Calculated properties

We ran PBEsol on Al4P3Sb in R3m (remark: doubtful) and found that its c-axis lattice thermal conductivity at 300 K is 9.467 W/m·K.

We ran r2SCAN+rVV10 on r-BN in R3m (remark: doubtful) and found that its c-axis lattice thermal conductivity at 300 K is 10.06 W/m·K. Experimentally, BN (hexagonal, P63/mmc) has a thermal conductivity of 1.7 W/(m K) (polycrystal, along c, 298 K, pyrolytic BN, textured).

When ZnHgTe2 in P3m1 is calculated with PBEsol (remark: doubtful), the c-axis lattice thermal conductivity at 300 K is 1.736 W/m·K.

We ran r²SCAN on ScZnAsO in P4/nmm (remark: doubtful) and found that its c-axis lattice thermal conductivity at 300 K is 1.822 W/m·K.

We ran r²SCAN on Zn8S6SeTe in R3m (remark: doubtful) and found that its c-axis lattice thermal conductivity at 300 K is 8.656 W/m·K.

We ran r²SCAN on GaAl4As3P2 in R3m (remark: doubtful) and found that its c-axis lattice thermal conductivity at 300 K is 32.05 W/m·K.

When GeSi3 in P-4m2 (at 1 GPa) is calculated with PBEsol (remark: doubtful: two programs disagree under PBEsol), the c-axis lattice thermal conductivity at 300 K is 65.50 W/m·K. As measured, Si0.75Ge0.25 (alloy, amorphous) has a thermal conductivity of 0.76 W/(m K) (298 K, cross-plane, sputtered film).

We ran r²SCAN on HgZn3Te4 in R3m (remark: doubtful) and found that its c-axis lattice thermal conductivity at 300 K is 1.260 W/m·K.